DFT results

- Ga<sub>4</sub>CaO<sub>7</sub> (C2/c, No. 15), temperature: 300, mass of: Ca, mass: 87.6: Boltzmann equation in r²SCAN, with Ca's mass set to 87.6 average lattice thermal conductivity at room temperature (BTE, r2SCAN) with the atomic mass of one element changed 6.41 W/m-K, largest eigenvalue of κ<sub>lat</sub> (r2SCAN, phonon BTE, T = 300 K, one element's mass altered) 8.35 W/m-K, lowest directional κ<sub>L</sub> at room temperature (r2SCAN, phonon BTE, mass of one element altered) 5.35 W/m-K, lattice thermal conductivity anisotropy κ<sub>max</sub>/κ<sub>min</sub> at room temperature with one element's mass changed (BTE, r2SCAN) 1.56, isotopically pure average lattice thermal conductivity at room temperature (r2SCAN, BTE, one element's mass changed) 6.45 W/m-K, average frequency-normalised phonon broadening at room temperature from Boltzmann transport in r2SCAN with a modified mass for one element 1.30 %
- CaAl2Si2-type Mg<sub>2</sub>BaAs<sub>2</sub>, temperature: 300, mass of: Ba, mass: 40.1: Boltzmann equation in r²SCAN, with Ba's mass set to 40.1 average lattice thermal conductivity at room temperature (BTE, r2SCAN) with the atomic mass of one element changed 7.37 W/m-K, largest eigenvalue of κ<sub>lat</sub> (r2SCAN, phonon BTE, T = 300 K, one element's mass altered) 8.21 W/m-K, lowest directional κ<sub>L</sub> at room temperature (r2SCAN, phonon BTE, mass of one element altered) 5.69 W/m-K, lattice thermal conductivity anisotropy κ<sub>max</sub>/κ<sub>min</sub> at room temperature with one element's mass changed (BTE, r2SCAN) 1.44, isotopically pure average lattice thermal conductivity at room temperature (r2SCAN, BTE, one element's mass changed) 7.45 W/m-K, average frequency-normalised phonon broadening at room temperature from Boltzmann transport in r2SCAN with a modified mass for one element 0.94 %
- strontianite (SrCO<sub>3</sub>) (Pnma, No. 62), temperature: 300, mass of: Sr, mass: 207.2: Boltzmann equation in r²SCAN, with Sr's mass set to 207.2 average lattice thermal conductivity at room temperature (BTE, r2SCAN) with the atomic mass of one element changed 2.85 W/m-K, largest eigenvalue of κ<sub>lat</sub> (r2SCAN, phonon BTE, T = 300 K, one element's mass altered) 2.90 W/m-K, lowest directional κ<sub>L</sub> at room temperature (r2SCAN, phonon BTE, mass of one element altered) 2.77 W/m-K, lattice thermal conductivity anisotropy κ<sub>max</sub>/κ<sub>min</sub> at room temperature with one element's mass changed (BTE, r2SCAN) 1.05, isotopically pure average lattice thermal conductivity at room temperature (r2SCAN, BTE, one element's mass changed) 2.90 W/m-K, average frequency-normalised phonon broadening at room temperature from Boltzmann transport in r2SCAN with a modified mass for one element 3.39 %
- TiGeO<sub>4</sub> (I4<sub>1</sub>md, No. 109), temperature: 300, grain: 20, mass of: Ge, mass: 47.9: Boltzmann equation in r²SCAN, with Ge's mass set to 47.9 average lattice thermal conductivity at room temperature (BTE, r2SCAN) with the atomic mass of one element changed 8.02 W/m-K, largest eigenvalue of κ<sub>lat</sub> (r2SCAN, phonon BTE, T = 300 K, one element's mass altered) 8.19 W/m-K, lowest directional κ<sub>L</sub> at room temperature (r2SCAN, phonon BTE, mass of one element altered) 7.67 W/m-K, lattice thermal conductivity anisotropy κ<sub>max</sub>/κ<sub>min</sub> at room temperature with one element's mass changed (BTE, r2SCAN) 1.07, isotopically pure average lattice thermal conductivity at room temperature (r2SCAN, BTE, one element's mass changed) 8.06 W/m-K, average frequency-normalised phonon broadening at room temperature from Boltzmann transport in r2SCAN with a modified mass for one element 3.88 %
- InScS<sub>3</sub> (I4<sub>1</sub>/amd, No. 141), temperature: 300, grain: 50, mass of: In, mass: 45.0: Boltzmann equation in r²SCAN, with In's mass set to 45 average lattice thermal conductivity at room temperature (BTE, r2SCAN) with the atomic mass of one element changed 4.35 W/m-K, largest eigenvalue of κ<sub>lat</sub> (r2SCAN, phonon BTE, T = 300 K, one element's mass altered) 4.52 W/m-K, lowest directional κ<sub>L</sub> at room temperature (r2SCAN, phonon BTE, mass of one element altered) 4.00 W/m-K, lattice thermal conductivity anisotropy κ<sub>max</sub>/κ<sub>min</sub> at room temperature with one element's mass changed (BTE, r2SCAN) 1.13, isotopically pure average lattice thermal conductivity at room temperature (r2SCAN, BTE, one element's mass changed) 4.36 W/m-K, average frequency-normalised phonon broadening at room temperature from Boltzmann transport in r2SCAN with a modified mass for one element 1.96 %
- chalcopyrite BeSiAs<sub>2</sub>, temperature: 300, mass of: As, mass: 121.8: Boltzmann equation in r²SCAN+rVV10, with As's mass set to 121.8 average lattice thermal conductivity at room temperature (BTE, r2SCAN) with the atomic mass of one element changed 117.50 W/m-K, largest eigenvalue of κ<sub>lat</sub> (r2SCAN, phonon BTE, T = 300 K, one element's mass altered) 118.01 W/m-K, lowest directional κ<sub>L</sub> at room temperature (r2SCAN, phonon BTE, mass of one element altered) 117.24 W/m-K, lattice thermal conductivity anisotropy κ<sub>max</sub>/κ<sub>min</sub> at room temperature with one element's mass changed (BTE, r2SCAN) 1.01, isotopically pure average lattice thermal conductivity at room temperature (r2SCAN, BTE, one element's mass changed) 118.21 W/m-K, average frequency-normalised phonon broadening at room temperature from Boltzmann transport in r2SCAN with a modified mass for one element 0.14 %
- MgZnTeSe (R3m), temperature: 300, mass of: Mg, mass: 112.4: Boltzmann equation in r²SCAN+rVV10, with Mg's mass set to 112.4 average lattice thermal conductivity at room temperature (BTE, r2SCAN) with the atomic mass of one element changed 10.40 W/m-K, largest eigenvalue of κ<sub>lat</sub> (r2SCAN, phonon BTE, T = 300 K, one element's mass altered) 11.37 W/m-K, lowest directional κ<sub>L</sub> at room temperature (r2SCAN, phonon BTE, mass of one element altered) 8.45 W/m-K, lattice thermal conductivity anisotropy κ<sub>max</sub>/κ<sub>min</sub> at room temperature with one element's mass changed (BTE, r2SCAN) 1.35, isotopically pure average lattice thermal conductivity at room temperature (r2SCAN, BTE, one element's mass changed) 10.89 W/m-K, average frequency-normalised phonon broadening at room temperature from Boltzmann transport in r2SCAN with a modified mass for one element 1.14 %
- CdSiP<sub>2</sub> chalcopyrite, temperature: 300, grain: 20, mass of: Si, mass: 112.4: Boltzmann equation in r²SCAN, with Si's mass set to 112.4 average lattice thermal conductivity at room temperature (BTE, r2SCAN) with the atomic mass of one element changed 17.61 W/m-K, largest eigenvalue of κ<sub>lat</sub> (r2SCAN, phonon BTE, T = 300 K, one element's mass altered) 17.63 W/m-K, lowest directional κ<sub>L</sub> at room temperature (r2SCAN, phonon BTE, mass of one element altered) 17.55 W/m-K, lattice thermal conductivity anisotropy κ<sub>max</sub>/κ<sub>min</sub> at room temperature with one element's mass changed (BTE, r2SCAN) 1.00, isotopically pure average lattice thermal conductivity at room temperature (r2SCAN, BTE, one element's mass changed) 18.23 W/m-K, average frequency-normalised phonon broadening at room temperature from Boltzmann transport in r2SCAN with a modified mass for one element 0.57 %
- Sr3Ge2P4 (P21/c), temperature: 300, mass of: Ge, mass: 31.0: Boltzmann equation in r²SCAN+rVV10, with Ge's mass set to 31 average lattice thermal conductivity at room temperature (BTE, r2SCAN) with the atomic mass of one element changed 4.45 W/m-K, largest eigenvalue of κ<sub>lat</sub> (r2SCAN, phonon BTE, T = 300 K, one element's mass altered) 4.93 W/m-K, lowest directional κ<sub>L</sub> at room temperature (r2SCAN, phonon BTE, mass of one element altered) 3.97 W/m-K, lattice thermal conductivity anisotropy κ<sub>max</sub>/κ<sub>min</sub> at room temperature with one element's mass changed (BTE, r2SCAN) 1.24, isotopically pure average lattice thermal conductivity at room temperature (r2SCAN, BTE, one element's mass changed) 4.48 W/m-K, average frequency-normalised phonon broadening at room temperature from Boltzmann transport in r2SCAN with a modified mass for one element 1.08 %
- NiTeO<sub>4</sub> (P2<sub>1</sub>/c, No. 14), temperature: 300, mass of: Te, mass: 183.8: Boltzmann equation in r²SCAN, with Te's mass set to 183.8 (remark: without scattering by spins) average lattice thermal conductivity at room temperature (BTE, r2SCAN) with the atomic mass of one element changed 19.33 W/m-K, largest eigenvalue of κ<sub>lat</sub> (r2SCAN, phonon BTE, T = 300 K, one element's mass altered) 26.36 W/m-K, lowest directional κ<sub>L</sub> at room temperature (r2SCAN, phonon BTE, mass of one element altered) 14.72 W/m-K, lattice thermal conductivity anisotropy κ<sub>max</sub>/κ<sub>min</sub> at room temperature with one element's mass changed (BTE, r2SCAN) 1.79, isotopically pure average lattice thermal conductivity at room temperature (r2SCAN, BTE, one element's mass changed) 20.01 W/m-K, a-axis lattice thermal conductivity κ<sub>lat</sub> at room temperature with mass substitution on one element (r2SCAN, phonon BTE) 14.75 W/m-K
- Mg2HgCdS4 (I-42m), temperature: 300, mass of: S, mass: 79.0: Boltzmann equation in r²SCAN+rVV10, with S's mass set to 79 average lattice thermal conductivity at room temperature (BTE, r2SCAN) with the atomic mass of one element changed 2.46 W/m-K, largest eigenvalue of κ<sub>lat</sub> (r2SCAN, phonon BTE, T = 300 K, one element's mass altered) 2.89 W/m-K, lowest directional κ<sub>L</sub> at room temperature (r2SCAN, phonon BTE, mass of one element altered) 1.60 W/m-K, lattice thermal conductivity anisotropy κ<sub>max</sub>/κ<sub>min</sub> at room temperature with one element's mass changed (BTE, r2SCAN) 1.81, isotopically pure average lattice thermal conductivity at room temperature (r2SCAN, BTE, one element's mass changed) 2.49 W/m-K, average frequency-normalised phonon broadening at room temperature from Boltzmann transport in r2SCAN with a modified mass for one element 2.13 %
- GaTaO4 (C2/m), temperature: 300, mass of: Ga, mass: 27.0: Boltzmann equation in r²SCAN, with Ga's mass set to 27 average lattice thermal conductivity at room temperature (BTE, r2SCAN) with the atomic mass of one element changed 10.55 W/m-K, largest eigenvalue of κ<sub>lat</sub> (r2SCAN, phonon BTE, T = 300 K, one element's mass altered) 13.65 W/m-K, lowest directional κ<sub>L</sub> at room temperature (r2SCAN, phonon BTE, mass of one element altered) 8.31 W/m-K, lattice thermal conductivity anisotropy κ<sub>max</sub>/κ<sub>min</sub> at room temperature with one element's mass changed (BTE, r2SCAN) 1.64, isotopically pure average lattice thermal conductivity at room temperature (r2SCAN, BTE, one element's mass changed) 10.56 W/m-K, average frequency-normalised phonon broadening at room temperature from Boltzmann transport in r2SCAN with a modified mass for one element 2.50 %
- GaSiS<sub>3</sub> (P-31m, No. 162), temperature: 300, mass of: Ga, mass: 114.8: Boltzmann equation in r²SCAN+rVV10, with Ga's mass set to 114.8 average lattice thermal conductivity at room temperature (BTE, r2SCAN) with the atomic mass of one element changed 2.96 W/m-K, largest eigenvalue of κ<sub>lat</sub> (r2SCAN, phonon BTE, T = 300 K, one element's mass altered) 3.66 W/m-K, lowest directional κ<sub>L</sub> at room temperature (r2SCAN, phonon BTE, mass of one element altered) 1.58 W/m-K, lattice thermal conductivity anisotropy κ<sub>max</sub>/κ<sub>min</sub> at room temperature with one element's mass changed (BTE, r2SCAN) 2.32, isotopically pure average lattice thermal conductivity at room temperature (r2SCAN, BTE, one element's mass changed) 2.99 W/m-K, average frequency-normalised phonon broadening at room temperature from Boltzmann transport in r2SCAN with a modified mass for one element 4.03 %
- Ba<sub>4</sub>OF<sub>6</sub> (P4<sub>2</sub>/nmc, No. 137), temperature: 300, mass of: F, mass: 127.6: Boltzmann equation in r²SCAN, with F's mass set to 127.6 average lattice thermal conductivity at room temperature (BTE, r2SCAN) with the atomic mass of one element changed 1.87 W/m-K, largest eigenvalue of κ<sub>lat</sub> (r2SCAN, phonon BTE, T = 300 K, one element's mass altered) 1.87 W/m-K, lowest directional κ<sub>L</sub> at room temperature (r2SCAN, phonon BTE, mass of one element altered) 1.86 W/m-K, lattice thermal conductivity anisotropy κ<sub>max</sub>/κ<sub>min</sub> at room temperature with one element's mass changed (BTE, r2SCAN) 1.01, isotopically pure average lattice thermal conductivity at room temperature (r2SCAN, BTE, one element's mass changed) 1.87 W/m-K, average frequency-normalised phonon broadening at room temperature from Boltzmann transport in r2SCAN with a modified mass for one element 2.86 %
- ordered CaTe<sub>0.5</sub>S<sub>0.5</sub> (R3m, No. 160), temperature: 300, grain: 20, mass of: S, mass: 79.0: Boltzmann equation in r²SCAN+rVV10, with S's mass set to 79 average lattice thermal conductivity at room temperature (BTE, r2SCAN) with the atomic mass of one element changed 2.33 W/m-K, largest eigenvalue of κ<sub>lat</sub> (r2SCAN, phonon BTE, T = 300 K, one element's mass altered) 2.85 W/m-K, lowest directional κ<sub>L</sub> at room temperature (r2SCAN, phonon BTE, mass of one element altered) 1.30 W/m-K, lattice thermal conductivity anisotropy κ<sub>max</sub>/κ<sub>min</sub> at room temperature with one element's mass changed (BTE, r2SCAN) 2.20, isotopically pure average lattice thermal conductivity at room temperature (r2SCAN, BTE, one element's mass changed) 2.35 W/m-K, average frequency-normalised phonon broadening at room temperature from Boltzmann transport in r2SCAN with a modified mass for one element 2.28 %
- Mg<sub>3</sub>Se<sub>2</sub>S (Cc, No. 9), temperature: 300, mass of: Se, mass: 127.6: Boltzmann equation in r²SCAN+rVV10, with Se's mass set to 127.6 average lattice thermal conductivity at room temperature (BTE, r2SCAN) with the atomic mass of one element changed 9.48 W/m-K, largest eigenvalue of κ<sub>lat</sub> (r2SCAN, phonon BTE, T = 300 K, one element's mass altered) 10.52 W/m-K, lowest directional κ<sub>L</sub> at room temperature (r2SCAN, phonon BTE, mass of one element altered) 8.51 W/m-K, lattice thermal conductivity anisotropy κ<sub>max</sub>/κ<sub>min</sub> at room temperature with one element's mass changed (BTE, r2SCAN) 1.24, isotopically pure average lattice thermal conductivity at room temperature (r2SCAN, BTE, one element's mass changed) 10.07 W/m-K, average frequency-normalised phonon broadening at room temperature from Boltzmann transport in r2SCAN with a modified mass for one element 0.75 %
- BeCu<sub>2</sub>GeTe<sub>4</sub> (I-4, No. 82), temperature: 300, mass of: Be, mass: 200.6: Boltzmann equation in r²SCAN+rVV10, with Be's mass set to 200.6 average lattice thermal conductivity at room temperature (BTE, r2SCAN) with the atomic mass of one element changed 8.41 W/m-K, largest eigenvalue of κ<sub>lat</sub> (r2SCAN, phonon BTE, T = 300 K, one element's mass altered) 8.65 W/m-K, lowest directional κ<sub>L</sub> at room temperature (r2SCAN, phonon BTE, mass of one element altered) 7.92 W/m-K, lattice thermal conductivity anisotropy κ<sub>max</sub>/κ<sub>min</sub> at room temperature with one element's mass changed (BTE, r2SCAN) 1.09, isotopically pure average lattice thermal conductivity at room temperature (r2SCAN, BTE, one element's mass changed) 8.51 W/m-K, average frequency-normalised phonon broadening at room temperature from Boltzmann transport in r2SCAN with a modified mass for one element 1.24 %
- stannite ZnCu<sub>2</sub>GeS<sub>4</sub> (I-42m, No. 121), temperature: 300, mass of: Ge, mass: 118.7: Boltzmann equation in r²SCAN, with Ge's mass set to 118.7 average lattice thermal conductivity at room temperature (BTE, r2SCAN) with the atomic mass of one element changed 10.32 W/m-K, largest eigenvalue of κ<sub>lat</sub> (r2SCAN, phonon BTE, T = 300 K, one element's mass altered) 10.67 W/m-K, lowest directional κ<sub>L</sub> at room temperature (r2SCAN, phonon BTE, mass of one element altered) 9.62 W/m-K, lattice thermal conductivity anisotropy κ<sub>max</sub>/κ<sub>min</sub> at room temperature with one element's mass changed (BTE, r2SCAN) 1.11, isotopically pure average lattice thermal conductivity at room temperature (r2SCAN, BTE, one element's mass changed) 10.48 W/m-K, average frequency-normalised phonon broadening at room temperature from Boltzmann transport in r2SCAN with a modified mass for one element 1.86 %
- TaAlO<sub>4</sub> (C2/m, No. 12), temperature: 300, mass of: Al, mass: 92.9: Boltzmann equation in r²SCAN, with Al's mass set to 92.9 average lattice thermal conductivity at room temperature (BTE, r2SCAN) with the atomic mass of one element changed 14.78 W/m-K, largest eigenvalue of κ<sub>lat</sub> (r2SCAN, phonon BTE, T = 300 K, one element's mass altered) 17.72 W/m-K, lowest directional κ<sub>L</sub> at room temperature (r2SCAN, phonon BTE, mass of one element altered) 12.73 W/m-K, lattice thermal conductivity anisotropy κ<sub>max</sub>/κ<sub>min</sub> at room temperature with one element's mass changed (BTE, r2SCAN) 1.39, isotopically pure average lattice thermal conductivity at room temperature (r2SCAN, BTE, one element's mass changed) 14.78 W/m-K, average frequency-normalised phonon broadening at room temperature from Boltzmann transport in r2SCAN with a modified mass for one element 1.40 %
- hexagonal LiZnSb (P63mc), temperature: 300, mass of: Li, mass: 1.0: Boltzmann equation in r²SCAN, with Li's mass set to 1 average lattice thermal conductivity at room temperature (BTE, r2SCAN) with the atomic mass of one element changed 4.12 W/m-K, largest eigenvalue of κ<sub>lat</sub> (r2SCAN, phonon BTE, T = 300 K, one element's mass altered) 4.65 W/m-K, lowest directional κ<sub>L</sub> at room temperature (r2SCAN, phonon BTE, mass of one element altered) 3.86 W/m-K, lattice thermal conductivity anisotropy κ<sub>max</sub>/κ<sub>min</sub> at room temperature with one element's mass changed (BTE, r2SCAN) 1.20, isotopically pure average lattice thermal conductivity at room temperature (r2SCAN, BTE, one element's mass changed) 4.17 W/m-K, average frequency-normalised phonon broadening at room temperature from Boltzmann transport in r2SCAN with a modified mass for one element 5.89 %
- MgS (F-43m), temperature: 300, mass of: S, mass: 79.0: Boltzmann equation in r²SCAN+rVV10, with S's mass set to 79 average lattice thermal conductivity at room temperature (BTE, r2SCAN) with the atomic mass of one element changed 36.18 W/m-K, largest eigenvalue of κ<sub>lat</sub> (r2SCAN, phonon BTE, T = 300 K, one element's mass altered) 36.18 W/m-K, lowest directional κ<sub>L</sub> at room temperature (r2SCAN, phonon BTE, mass of one element altered) 36.18 W/m-K, lattice thermal conductivity anisotropy κ<sub>max</sub>/κ<sub>min</sub> at room temperature with one element's mass changed (BTE, r2SCAN) 1.00, isotopically pure average lattice thermal conductivity at room temperature (r2SCAN, BTE, one element's mass changed) 38.34 W/m-K, average frequency-normalised phonon broadening at room temperature from Boltzmann transport in r2SCAN with a modified mass for one element 0.68 %
- spinel CdY<sub>2</sub>Se<sub>4</sub>, temperature: 300, grain: 50, mass of: Cd, mass: 24.3: Boltzmann equation in r²SCAN+rVV10, with Cd's mass set to 24.3 average lattice thermal conductivity at room temperature (BTE, r2SCAN) with the atomic mass of one element changed 4.81 W/m-K, largest eigenvalue of κ<sub>lat</sub> (r2SCAN, phonon BTE, T = 300 K, one element's mass altered) 4.81 W/m-K, lowest directional κ<sub>L</sub> at room temperature (r2SCAN, phonon BTE, mass of one element altered) 4.81 W/m-K, lattice thermal conductivity anisotropy κ<sub>max</sub>/κ<sub>min</sub> at room temperature with one element's mass changed (BTE, r2SCAN) 1.00, isotopically pure average lattice thermal conductivity at room temperature (r2SCAN, BTE, one element's mass changed) 4.85 W/m-K, average frequency-normalised phonon broadening at room temperature from Boltzmann transport in r2SCAN with a modified mass for one element 1.45 %
- GaMg<sub>2</sub>AsN<sub>4</sub> (Pmn2<sub>1</sub>, No. 31), temperature: 300, grain: 20, mass of: As, mass: 31.0: Boltzmann equation in r²SCAN, with As's mass set to 31 average lattice thermal conductivity at room temperature (BTE, r2SCAN) with the atomic mass of one element changed 50.73 W/m-K, largest eigenvalue of κ<sub>lat</sub> (r2SCAN, phonon BTE, T = 300 K, one element's mass altered) 56.78 W/m-K, lowest directional κ<sub>L</sub> at room temperature (r2SCAN, phonon BTE, mass of one element altered) 39.18 W/m-K, lattice thermal conductivity anisotropy κ<sub>max</sub>/κ<sub>min</sub> at room temperature with one element's mass changed (BTE, r2SCAN) 1.45, isotopically pure average lattice thermal conductivity at room temperature (r2SCAN, BTE, one element's mass changed) 52.99 W/m-K, average frequency-normalised phonon broadening at room temperature from Boltzmann transport in r2SCAN with a modified mass for one element 0.46 %
- orpiment (As<sub>2</sub>S<sub>3</sub>), temperature: 300, mass of: S, mass: 79.0: Boltzmann equation in r²SCAN+rVV10, with S's mass set to 79 average lattice thermal conductivity at room temperature (BTE, r2SCAN) with the atomic mass of one element changed 2.60 W/m-K, largest eigenvalue of κ<sub>lat</sub> (r2SCAN, phonon BTE, T = 300 K, one element's mass altered) 4.82 W/m-K, lowest directional κ<sub>L</sub> at room temperature (r2SCAN, phonon BTE, mass of one element altered) 0.71 W/m-K, lattice thermal conductivity anisotropy κ<sub>max</sub>/κ<sub>min</sub> at room temperature with one element's mass changed (BTE, r2SCAN) 6.77, isotopically pure average lattice thermal conductivity at room temperature (r2SCAN, BTE, one element's mass changed) 2.62 W/m-K, average frequency-normalised phonon broadening at room temperature from Boltzmann transport in r2SCAN with a modified mass for one element 1.05 %
- Sr2Bi2Se5 (P-3m1), temperature: 300, mass of: Se, mass: 127.6: Boltzmann equation in r²SCAN+rVV10, with Se's mass set to 127.6 average lattice thermal conductivity at room temperature (BTE, r2SCAN) with the atomic mass of one element changed 1.69 W/m-K, largest eigenvalue of κ<sub>lat</sub> (r2SCAN, phonon BTE, T = 300 K, one element's mass altered) 2.20 W/m-K, lowest directional κ<sub>L</sub> at room temperature (r2SCAN, phonon BTE, mass of one element altered) 0.67 W/m-K, lattice thermal conductivity anisotropy κ<sub>max</sub>/κ<sub>min</sub> at room temperature with one element's mass changed (BTE, r2SCAN) 3.26, isotopically pure average lattice thermal conductivity at room temperature (r2SCAN, BTE, one element's mass changed) 1.70 W/m-K, average frequency-normalised phonon broadening at room temperature from Boltzmann transport in r2SCAN with a modified mass for one element 2.09 %
- YWN2 (P-1), temperature: 300, mass of: W, mass: 40.0: Boltzmann equation in r²SCAN, with W's mass set to 40 average lattice thermal conductivity at room temperature (BTE, r2SCAN) with the atomic mass of one element changed 16.46 W/m-K, largest eigenvalue of κ<sub>lat</sub> (r2SCAN, phonon BTE, T = 300 K, one element's mass altered) 19.58 W/m-K, lowest directional κ<sub>L</sub> at room temperature (r2SCAN, phonon BTE, mass of one element altered) 13.39 W/m-K, lattice thermal conductivity anisotropy κ<sub>max</sub>/κ<sub>min</sub> at room temperature with one element's mass changed (BTE, r2SCAN) 1.46, isotopically pure average lattice thermal conductivity at room temperature (r2SCAN, BTE, one element's mass changed) 16.49 W/m-K, average frequency-normalised phonon broadening at room temperature from Boltzmann transport in r2SCAN with a modified mass for one element 0.80 %
- BaMg2Sb2 (P-3m1), temperature: 300, mass of: Ba, mass: 24.3: Boltzmann equation in r²SCAN+rVV10, with Ba's mass set to 24.3 average lattice thermal conductivity at room temperature (BTE, r2SCAN) with the atomic mass of one element changed 6.47 W/m-K, largest eigenvalue of κ<sub>lat</sub> (r2SCAN, phonon BTE, T = 300 K, one element's mass altered) 7.00 W/m-K, lowest directional κ<sub>L</sub> at room temperature (r2SCAN, phonon BTE, mass of one element altered) 5.40 W/m-K, lattice thermal conductivity anisotropy κ<sub>max</sub>/κ<sub>min</sub> at room temperature with one element's mass changed (BTE, r2SCAN) 1.30, isotopically pure average lattice thermal conductivity at room temperature (r2SCAN, BTE, one element's mass changed) 6.57 W/m-K, average frequency-normalised phonon broadening at room temperature from Boltzmann transport in r2SCAN with a modified mass for one element 1.13 %
- SnHf<sub>3</sub>O<sub>8</sub> (P2, No. 3), temperature: 300, mass of: Hf, mass: 91.2: Boltzmann equation in r²SCAN, with Hf's mass set to 91.2 average lattice thermal conductivity at room temperature (BTE, r2SCAN) with the atomic mass of one element changed 12.57 W/m-K, largest eigenvalue of κ<sub>lat</sub> (r2SCAN, phonon BTE, T = 300 K, one element's mass altered) 13.99 W/m-K, lowest directional κ<sub>L</sub> at room temperature (r2SCAN, phonon BTE, mass of one element altered) 9.90 W/m-K, lattice thermal conductivity anisotropy κ<sub>max</sub>/κ<sub>min</sub> at room temperature with one element's mass changed (BTE, r2SCAN) 1.41, isotopically pure average lattice thermal conductivity at room temperature (r2SCAN, BTE, one element's mass changed) 12.66 W/m-K, average frequency-normalised phonon broadening at room temperature from Boltzmann transport in r2SCAN with a modified mass for one element 1.30 %
- scheelite WCaO<sub>4</sub>, temperature: 300, mass of: Ca, mass: 87.6: Boltzmann equation in r²SCAN, with Ca's mass set to 87.6 average lattice thermal conductivity at room temperature (BTE, r2SCAN) with the atomic mass of one element changed 2.80 W/m-K, largest eigenvalue of κ<sub>lat</sub> (r2SCAN, phonon BTE, T = 300 K, one element's mass altered) 2.85 W/m-K, lowest directional κ<sub>L</sub> at room temperature (r2SCAN, phonon BTE, mass of one element altered) 2.72 W/m-K, lattice thermal conductivity anisotropy κ<sub>max</sub>/κ<sub>min</sub> at room temperature with one element's mass changed (BTE, r2SCAN) 1.05, isotopically pure average lattice thermal conductivity at room temperature (r2SCAN, BTE, one element's mass changed) 2.81 W/m-K, average frequency-normalised phonon broadening at room temperature from Boltzmann transport in r2SCAN with a modified mass for one element 2.68 %
- BiScP<sub>2</sub>O<sub>8</sub> (I-4m2, No. 119), temperature: 300, grain: 20, mass of: Sc, mass: 88.9: Boltzmann equation in r²SCAN, with Sc's mass set to 88.9 average lattice thermal conductivity at room temperature (BTE, r2SCAN) with the atomic mass of one element changed 3.06 W/m-K, largest eigenvalue of κ<sub>lat</sub> (r2SCAN, phonon BTE, T = 300 K, one element's mass altered) 3.88 W/m-K, lowest directional κ<sub>L</sub> at room temperature (r2SCAN, phonon BTE, mass of one element altered) 2.64 W/m-K, lattice thermal conductivity anisotropy κ<sub>max</sub>/κ<sub>min</sub> at room temperature with one element's mass changed (BTE, r2SCAN) 1.47, isotopically pure average lattice thermal conductivity at room temperature (r2SCAN, BTE, one element's mass changed) 3.06 W/m-K, average frequency-normalised phonon broadening at room temperature from Boltzmann transport in r2SCAN with a modified mass for one element 2.57 %
- Zn<sub>2</sub>CaO<sub>3</sub> (Cmc2<sub>1</sub>, No. 36), temperature: 300, mass of: Ca, mass: 24.3: Boltzmann equation in r²SCAN, with Ca's mass set to 24.3 average lattice thermal conductivity at room temperature (BTE, r2SCAN) with the atomic mass of one element changed 8.89 W/m-K, largest eigenvalue of κ<sub>lat</sub> (r2SCAN, phonon BTE, T = 300 K, one element's mass altered) 10.99 W/m-K, lowest directional κ<sub>L</sub> at room temperature (r2SCAN, phonon BTE, mass of one element altered) 7.02 W/m-K, lattice thermal conductivity anisotropy κ<sub>max</sub>/κ<sub>min</sub> at room temperature with one element's mass changed (BTE, r2SCAN) 1.57, isotopically pure average lattice thermal conductivity at room temperature (r2SCAN, BTE, one element's mass changed) 9.12 W/m-K, average frequency-normalised phonon broadening at room temperature from Boltzmann transport in r2SCAN with a modified mass for one element 2.14 %
- AlGaZn<sub>3</sub>O<sub>6</sub> (R3m, No. 160), temperature: 300, mass of: Ga, mass: 114.8: Boltzmann equation in r²SCAN, with Ga's mass set to 114.8 average lattice thermal conductivity at room temperature (BTE, r2SCAN) with the atomic mass of one element changed 12.71 W/m-K, largest eigenvalue of κ<sub>lat</sub> (r2SCAN, phonon BTE, T = 300 K, one element's mass altered) 14.62 W/m-K, lowest directional κ<sub>L</sub> at room temperature (r2SCAN, phonon BTE, mass of one element altered) 8.90 W/m-K, lattice thermal conductivity anisotropy κ<sub>max</sub>/κ<sub>min</sub> at room temperature with one element's mass changed (BTE, r2SCAN) 1.64, isotopically pure average lattice thermal conductivity at room temperature (r2SCAN, BTE, one element's mass changed) 13.21 W/m-K, average frequency-normalised phonon broadening at room temperature from Boltzmann transport in r2SCAN with a modified mass for one element 2.01 %